First-principles data

## rhombohedral CuRh₃Y₂ (R3̄m, No. 166), neutral yttrium monovacancy, pure-element reservoirs, 24-atom supercell
vdW-DF2 results
remark: doubtful: it includes the strain energy of another functional's geometry
E_form: 0.75 eV

## HgGa2S2Se2 (C2), neutral Li interstitial, 35-atom cell, from the pure elements
PET-OMat-S (machine-learned potential) results
E_form: -1.76 eV

## tetragonal Hf₄NiSi (P4/mcc, No. 124), neutral hafnium on the nickel site, pure-element reservoirs, 24-atom supercell
DFT-HSE06 results
remark: doubtful: it includes the strain energy of another functional's geometry
E_form: 2.60 eV

## tetragonal F₆Li₂Pt (P4₂/mnm, No. 136), neutral fluorine monovacancy (site 1 of 2), pure-element reservoirs, 36-atom supercell
DFT-PBEsol results
E_form: 3.40 eV

## cubic Au₃Se₄V (P4̄3m, No. 215), neutral vanadium monovacancy, pure-element reservoirs, 32-atom supercell
DFT (LDA) results
remark: doubtful: it includes the strain energy of another functional's geometry
E_form: 2.31 eV

## cubic Ba₄O₁₂Sn₃Sr (Im3̄m, No. 229), neutral strontium on the barium site, pure-element reservoirs, 40-atom supercell
DFT-r2SCAN results
E_form: 0.42 eV

## CaMgIn (P31m), neutral Mg vacancy, 27-atom cell, from the pure elements
BEEF-vdW results
remark: doubtful: it includes the strain energy of another functional's geometry
E_form: 1.16 eV

## monoclinic Mo₂Se₃Te (Pm, No. 6), neutral selenium on the tellurium site, pure-element reservoirs, 24-atom supercell
HSE06+D3(BJ) results
remark: doubtful: it includes the strain energy of another functional's geometry
E_form: -0.07 eV

## orthorhombic Ba₂Ga₃Pt₄Sb (C222, No. 21), neutral gallium monovacancy (4-fold site), pure-element reservoirs, 30-atom supercell
DFT-r2SCAN results
E_form: 0.98 eV

## monoclinic Nb₄S₂Se₂Ta (C2/m, No. 12), neutral selenium monovacancy, pure-element reservoirs, 27-atom supercell
r2SCAN+SOC results
remark: doubtful: it includes the strain energy of another functional's geometry
E_form: 3.34 eV

## rhombohedral Mo₄Nb₃ (R3m, No. 160), neutral niobium monovacancy (site 2 of 3), 28-atom supercell, Mo-rich conditions
DFT-HSE06 results
remark: doubtful: it includes the strain energy of another functional's geometry
E_form: 3.83 eV

## orthorhombic Au₅Ca₆Cu (Cmmm, No. 65), neutral gold monovacancy (site 3 of 3), pure-element reservoirs, 36-atom supercell
DFT-r2SCAN results
E_form: 1.39 eV

## CuTi4InSe8 (I-4m2), neutral In-on-Ti antisite, 28-atom cell, from the pure elements
DFT-r2SCAN results
E_form: 1.64 eV

## tetragonal IrLaP₂Ru (P4/nmm, No. 129), neutral ruthenium monovacancy, pure-element reservoirs, 30-atom supercell
DFT-PBEsol results
E_form: 2.00 eV

## tetragonal AgCa₂Ga₆Sn (P4̄m2, No. 115), neutral tin on the gallium site (site 3 of 4), pure-element reservoirs, 30-atom supercell
PET-MAD-S 1.6 (machine-learned potential) results
E_form: 0.76 eV

## TiAg2Cu3Al4 (Cm), neutral B interstitial, 30-atom cell, from the pure elements
PET-OMat-S (machine-learned potential) results
E_form: 1.03 eV

## monoclinic O₅Y₂Zr (C2/c, No. 15), neutral oxygen monovacancy (site 3 of 3), pure-element reservoirs, 32-atom supercell
DFT-PBEsol results
E_form: 6.77 eV

## HfTiN2 (R-3m), neutral Hf-on-Ti antisite, 28-atom cell, from the pure elements
MACE-MPA-0 (machine-learned potential) results
E_form: -0.12 eV

## tetragonal As₂Ga₄InP₃ (I4̄m2, No. 119), neutral phosphorus self-interstitial, pure-element reservoirs, 30-atom supercell
PET-OMat-S (machine-learned potential) results
E_form: 2.74 eV

## tI32-BaGe₃, neutral interstitial nitrogen atom, pure-element reservoirs, 32-atom supercell
SG4 results
remark: doubtful: it includes the strain energy of another functional's geometry
E_form: 0.89 eV

## Hf3Rh3Ni2B (P-62m), neutral Ni vacancy, 27-atom cell, from the pure elements
PET-OMat-S (machine-learned potential) results
E_form: 1.45 eV

## orthorhombic AuBa₅Rh₂ (Fmmm, No. 69), neutral rhodium self-interstitial, pure-element reservoirs, 32-atom supercell
SOGGA results
remark: doubtful: it includes the strain energy of another functional's geometry
E_form: 0.56 eV

## monoclinic AlI₄Tl (P2₁/c, No. 14), neutral iodine monovacancy (site 1 of 4), pure-element reservoirs, 24-atom supercell
DFT-r2SCAN results
E_form: 2.85 eV

## Ta4NbMo3 (Pmmm), neutral He interstitial, 32-atom cell, from the pure elements
r2SCAN+SOC results
remark: doubtful: it includes the strain energy of another functional's geometry
E_form: 3.77 eV